Calculated properties

- (100) NiCu<sub>5</sub> surface (C2/m, monoclinic), 6.1 Å thick film: DFT-PBEsol work function 4.99 eV
- GaAlSb<sub>2</sub> (R3m, rhombohedral): DFT-PBE calculated gap between filled and empty levels 0.152 eV, calculated widest gap near the Fermi level 0.251 eV
- (11-20) WC-type NbN surface, 7.3 Å thick film: DFT-PBEsol surface energy 3.21 J/m²
- MgZnO<sub>2</sub> (Cm, monoclinic): DFT-PBE calculated widest gap near the Fermi level 2.030 eV, calculated gap between filled and empty levels 2.030 eV [lab value: Mg0.5Zn0.5O (alloy): band gap 4.5 eV (film, metastable solid solution)]
- MgSi<sub>2</sub> (R-3m, rhombohedral): DFT-PBEsol lattice constant a 3.716 Å, lattice constant c 14.29 Å, density 2.346 g/cm³, mean distance to the nearest neighbour 2.533 Å, mean distance from Mg to its 8 nearest neighbours 2.858 Å
- CoPdGeSi (P4mm), (110) surface, 4.6 Å film: DFT (LDA) density of states within about 0.2 eV of the Fermi level 0.861 states/eV per atom
- LaGdH<sub>6</sub> (R-3m, rhombohedral), V<sub>Gd</sub><sup>0</sup> defect, simulation box of 32 atoms: DFT-PBEsol net spin moment of the cell 20.59 μB, largest spin moment on one atom 6.931 μB
- (001) Pd<sub>2</sub>SiGe surface (P2<sub>1</sub>, monoclinic), 5.4 Å thick film: PET-OMat-S (machine-learned potential) surface energy 0.68 J/m²
- CrB-type CaSi (Cmcm), (100) surface, 13.5 Å film: DFT-PBEsol density of states within about 0.2 eV of the Fermi level 0.539 states/eV per atom
- (11-20) HfTaCN surface (R3m, rhombohedral), 9.5 Å thick film: DFT-PBEsol mean distance to the nearest neighbour 2.144 Å, distance between the film's outermost nuclei 7.967 Å, shortest distance between two atoms 2.078 Å
- WTe<sub>2</sub>, I<sub>Te</sub> defect in a sheet, in-plane strain ε<sub>xx</sub> = ε<sub>yy</sub> = +2%, 4.17% I: DFT-PBEsol height between the outermost atoms 3.573 Å, mean distance from the doped site to its 3 nearest neighbours 2.746 Å, change in area per atom 0.000 %
- NiO<sub>8</sub>ICl (R3, rhombohedral), isolated sheet, 2 layers thick: rVV10 largest spin moment on one atom 1.525 μB
- HfMoN2 (P-6m2), (11-20) surface, 5.5 Å film: DFT-PBEsol density of states within about 0.2 eV of the Fermi level 0.258 states/eV per atom
- (100) α-cristobalite SiO<sub>2</sub> surface (P4<sub>1</sub>2<sub>1</sub>2, tetragonal), 7.6 Å thick film: DFT (r2SCAN) electron affinity 2.07 eV [lab value: SiO2 (amorphous): electron affinity 0.9 eV (298 K)]
- (11-20) ScAlN<sub>2</sub> surface (R-3m, rhombohedral), 7.6 Å thick film: BLYP ionization potential 3.23 eV
- ScFeCl<sub>6</sub> (R3, rhombohedral): LAK largest spin moment on one atom 4.052 μB